## W(110)–BaF₂(111) interface
r2SCAN+rVV10 with HSE06 band edges results
n-type barrier height: 3.53 eV

## P63/mmc BN(0001) on P212121 BaSiO3(001)
r2SCAN+rVV10 results
work of interfacial separation: 0.496 J/m²
minimum interfacial distance: 1.54 Å
interface dipole (ID): 0.981 eV

## β-Al₀.₂₅In₀.₂₅Ga₁.₅O₃/β-(AlₓIn₁₋ₓ)₂O₃ (x = 0.75) interface, coherently strained to (2̄01)-oriented β-Al₀.₂₅In₀.₂₅Ga₁.₅O₃
a dielectric-dependent hybrid + SOC results
remark: this method failed a lab check: barrier for holes
ΔEv (β-Al₀.₂₅In₀.₂₅Ga₁.₅O₃ relative to β-Al₁.₅In₀.₅O₃): 0.216 eV

## tetragonal CdAs₂(100) with a rhombohedral Tl₂O(0001) overlayer
r2SCAN+rVV10 results
work of interfacial separation: 0.416 J/m²
minimum interfacial distance: 2.98 Å
interface dipole (ID): -0.284 eV